Simulation summary

Formula & Symmetry & System & Theory & Remark & Result & observed \\
\hline
Ir & - & film, in (111) orientation,, ~11 Å thick & DFT-PBEsol & - & mean density of states in a window of roughly ±0.2 eV centred on EF 1.137 states/eV per atom & - \\
Sc3InN4 & P4/mmm & Pb substituting for In, 1 in 4 & MACE-MPA-0 (machine-learned potential) & - & substitution energy 2.08 eV & - \\
TaNbC & P3m1 & - & DFT-PBE & doubtful & avg. Fermi velocity vF 3.310 10⁵ m/s & - \\
SeS2 & C2 & - & HSE06@PBE & - & computed band gap Eg 2.14 eV & - \\
Hf2ZrC3 & No. 164 & (10-10) slab, film thickness 11.4 Å & optB88-vdW & - & work function Φ 4.12 eV & - \\
ordered WS1.25Te0.75 & No. 156 & Ta on the W site (TaW) (site 4 of 4), 1 out of 12 & PBE+D3(BJ) & - & substitution energy -1.30 eV & - \\
TiP & No. 194 & - & DFT-PBEsol & - & lattice constant a 3.457 angstrom; c-axis lattice parameter 11.62 angstrom; ρ_calc 4.354 g/cm^3; average distance from each atom to its closest neighbor 2.440 angstrom; shortest nearest-neighbor distance 2.410 angstrom & a = 3.487, c = 11.65 Å (TiP type), density = 4.08 g/cm³ (crystal or theoretical maximum density) \\
GaAlAs2 & P3m1 & (11-20) surface, 10.0 Å film & HSE06@PBE & - & valence band maximum below the vacuum level 5.65 eV & - \\
PtNiSi2 & Pmn21 & - & DFT (LDA) & - & volume per atom 13.3 Å³/atom & - \\
NiBiP & Pca21 & - & DFT-r2SCAN & - & mean density of states in a window of roughly ±0.4 eV centred on EF 0.414 states/eV per atom & - \\
trigonal Te & P3121 & neutral O interstitial, 27-atom cell & LAK & - & computed E_LUMO − E_HOMO 0.156 eV & - \\
RuCuAl2 & No. 67 & (110) slab, film thickness 8.6 Å & DFT-r2SCAN & - & mean density of states in a window of roughly ±0.2 eV centred on EF 0.477 states/eV per atom & - \\
IrNi3GeSi3 & Pm & Sb substituting for Si (next to 2 Ge, 1 Ir and 5 Ni), 16.7% Sb & r2SCAN+rVV10 & - & mean density of states in a window of roughly ±0.4 eV centred on EF 0.298 states/eV per atom & - \\
TiSn3S7Se & No. 8 & 2D sheet, 1-layer & PBE+D3(BJ) & - & electron affinity χ 5.89 eV & - \\
Pd6InPb & No. 123 & - & DFT (LDA) & - & mixing energy relative to Pd3In and Pd3Pb in the Pm-3m structure 4.742 meV/atom & - \\
TaNbO5 & Pmn21 & (100) surface, 9.6 Å film & DFT-PBE & - & valence band maximum below the vacuum level 6.22 eV & - \\